Computed values

•N≡Ga2Al dangling bond with an added H, near the interface of Si3N4 on polar-face Al0.25Ga0.75N, interface 2 (Si3N4 on N-polar Al0.25Ga0.75N(000-1)), 1.0 Å into the Al0.25Ga0.75N / r2SCAN (remark: one site in one model; the defect moves or rebonds away from this site; a lower structure may be missing; not checked against measurements) / passivation reaction energy relative to H2 molecules, with the Fermi level at Al0.25Ga0.75N midgap (negative if exothermic): -0.95 eV
B replacing one Si atom near the interface of the SiO2/Si(001) stack after H addition, located in Si, interface 1 at a distance of 0.6 Å / HISS (remark: one site in one model; not checked against measurements) / defect passivation energy with chemical potentials set by H2 molecules (Fermi energy at Si midgap, negative if exothermic): -1.03 eV
F on N's site with added H near the interface of Al2O3 on GaN(0001), interface 1 (Al2O3 on Ga-polar GaN(0001)), 0.4 Å into the GaN / HISS (remark: one site in one model; not checked against measurements) / passivation reaction energy relative to H2 molecules, with the Fermi level at GaN midgap (negative if exothermic): 0.26 eV